ordered Sc0.6In0.4N [Immm], (100) plane strained biaxially by -1.5%; DFT-r2SCAN; static εr 39
Hf4SnS3Se7 [P3m1]; BEEF-vdW (remark: doubtful: the gap is so narrow that the bands may be inverted); electron effective mass m* 0.51 m₀
Ti2GaN [R-3m]; DFT (LDA); average volume per atom 12 Å^3/atom
TaNbSi3C5 [P3m1], uniaxially strained by +2% along [1-100]; BEEF-vdW; average volume per atom 12 Å^3/atom
Mg2RhAl3 [R-3m], under 10 GPa pressure; DFT-HSE06; density of states within about 0.2 eV of the Fermi energy 0.256 states/eV per atom; G_Hill 85.73 GPa; Young's modulus E in the Hill approximation 213.3 GPa; elastic stiffness constant C11 239.1 GPa; elastic stiffness constant C12 74.49 GPa; elastic stiffness constant C13 82.35 GPa
RuFeCoGa [F-43m]; v2-sregTM; net magnetization 1.1 μB per atom
GdPdSn [P-62m]; HISS; density of states within about 0.2 eV of the Fermi energy 0.271 states/eV per atom; spin polarization ratio near the Fermi energy -3.57 %; highest spin moment of any atom 7.138 μB
CdHfPd2 [Fm-3m]; SevenNet-0 (machine-learned potential); lowest Γ-point phonon frequency excluding acoustic modes (imaginary reported as negative) 47.28 cm-1